Simulation summary

DFT (PBEsol) predicts that Co [P63/mmc] (in uniaxial strain normal to (0001), lateral lattice held) has a longitudinal elastic constant C_L in the small-strain limit of 471 GPa.